DFT results

PET-OMAD-S (machine-learned potential) predicts that stannite Cu2HgGeS4 (I-42m) (+0.5% biaxial strain in the (110) plane) has a lowest zone-centre optic mode frequency (negative when imaginary) of 43.08 1/cm.
LDA predicts that AuSnSb2 (Cmmm, no. 65) has an average DOS within approximately ±0.2 eV of the Fermi level of 0.462 states/eV per atom and an average Fermi velocity of 9.309 10⁵ m/s.
AM05 gives NiCuAg3 (Cm, no. 8) (under an applied pressure of 4 GPa) an average DOS within approximately ±0.2 eV of the Fermi level of 0.433 states/eV per atom.
r2SCAN predicts that WSi (P2_13, no. 198) has an a of 4.860 angstrom, a ρ_calc of 12.26 g/cm³ and an average nearest-neighbor distance ⟨d_NN⟩ of 2.432 angstrom.
PBEsol gives DyMn2GeSi (I4mm) a total magnetic moment per atom of 1.68 μB/atom.
When unstrained ZnS (F-43m) is measured, the thermal conductivity is 27 W/(m K) (m-ZnS grade). When unstrained ZnS (sphalerite, F-43m) is measured, the thermal conductivity is 26.6 W/(m K) (single crystal, 273 K). When unstrained ZnS (wurtzite, P63mc) is measured, the thermal conductivity is 27 W/(m K) (in the basal plane). PBEsol gives 4H-zinc(II) sulfide (P6_3mc, no. 186) (biaxially strained by +3.6% in the (0001) plane) a lowest zone-centre optic mode frequency (negative when imaginary) of 52.21 1/cm, a mean phonon thermal conductivity κ_ph at a temperature of 300 K of 19.34 W/(m K), an in-plane (⊥ c) lattice thermal conductivity at 300 K of 19.88 W/(m K), a lattice contribution to the c-axis thermal conductivity at 300 K of 18.26 W/(m K) and an isotopically pure lattice thermal conductivity κ_pure at 300 K, averaged over x, y and z of 20.32 W/(m K).
r2SCAN predicts that SnSiGe2 (P3m1, no. 156) (biaxially strained by +1% in the (0001) plane) has an average volume per atom of 25.3 A^3/atom.
HSE06 predicts that SrCaO4 (C2, no. 5) (biaxially strained by +3% in the (001) plane) has an average volume per atom of 14.5 A^3/atom.
PET-OMat-S (machine-learned potential) gives BiCuO4 (Cmmm, no. 65) (biaxially strained by -0.5% in the (001) plane) a lowest zone-centre optic mode frequency (negative when imaginary) of 55.43 1/cm.
As measured, Ga0.5In0.5P (alloy, F-43m) has a band gap of 1.85 eV (direct). LDA gives InGaP2 (Pmc21) a theoretical direct band gap of 0.903 eV.
PET-OMat-S (machine-learned potential) predicts that VFe4AlSn2 (R-3m, no. 166) has a Hill shear modulus of 83.49 GPa, a VRH Young's modulus of 217.4 GPa, an elastic constant C11 of 299.5 GPa, an elastic constant C12 of 125.2 GPa, an elastic constant C13 of 123.3 GPa and an elastic constant C33 of 302.0 GPa.
HSE06 gives ScZrGe4 (F-43m, no. 216) an average DOS within approximately ±0.2 eV of the Fermi level of 0.713 states/eV per atom.